Within r²SCAN+rVV10, SiC0.149 glass (2.475 g/cm3) (remark: a learned potential made the glass) is found to have a Young's modulus of 134 GPa, a mean bond length of 2.247 Å, a formation energy of 0.272 eV/atom and a pressure of -0.20 GPa. SiCNO glass (atomic ratio Si:C:N:O = 11:69:13:7, 3.003 g/cm3) was studied in r²SCAN+rVV10 (remark: a learned potential made the glass), where its Young's modulus equals 384 GPa, its mean coordination equals 3.30, its mean bond length equals 1.541 Å, its formation energy equals 0.0598 eV/atom and its pressure equals 11 GPa.